hexagonal Sc6CuTeSe (P-6, #174); LAK; electronic density of states near the Fermi level (within about 0.4 eV) 0.919 states/eV per atom
PbTiO3 (C2/m), (010) surface, 5.7 Å film; GGA-PBEsol; E_vac − E_VBM 5.2 eV [measured: PbTiO3 (P4mm): ionisation energy = 6.9 eV (valence band maximum relative to vacuum)]
trigonal SrAlSi2 (P-3m1, #164), tin incorporated on the aluminum sublattice (Sn_Al), x_Sn = 25%; MN15-L; electronic density of states near the Fermi level (within about 0.4 eV) 0.249 states/eV per atom
cubic CrNi7 (Fm-3m, #225), silver incorporated on the nickel sublattice (Ag_Ni) (next to 12 Ni), on 1 of 28 sublattice sites; r2SCAN+rVV10; electronic density of states near the Fermi level (within about 0.4 eV) 1.181 states/eV per atom; spin polarization around the Fermi energy -25.75 %; net magnetic moment of the simulation cell (spin only) 27.63 μ_B; maximum atom-resolved spin moment 2.781 μ_B